{"formula": "an interstitial O2 molecule in amorphous InGaZnO4", "case": "at a site beside a void where it rests at charge 0 as a triplet O2 molecule, with O bonded to no metal, and O bonded to no metal", "xc": "HISS", "remark": "a learned potential made the glass; not checked against measurements, and a related check on crystals missed; one site in one model; includes a lasting rearrangement of the glass", "effective correlation energy U [eV]": 0.06}
{"formula": "hydrogen interstitial near the interface of nitrided SiO2 on polar 4H-SiC surfaces", "case": "2.1 Å into the 4H-SiC from interface 2, the C face, (000-1), of 4H-SiC against nitrided SiO2, bonded to 1 C at charge +1, bonded to 1 C at charge -1", "xc": "HSE06", "remark": "one site in one model; this method missed its lab check", "effective correlation energy U (charge 0) [eV]": 0.27}